Simulation summary

According to hybrid DFT (HSE06), Ta incorporated on the Mo sublattice in molybdenum oxytrichloride [P2<sub>1</sub>/c] (1 in every 8 substituted) has a computed widest gap near the Fermi level of 2.574 eV, a computed gap between filled and empty levels of 2.574 eV, a net spin moment of the cell of 7 μB and a largest spin moment on one atom of 0.470 μB.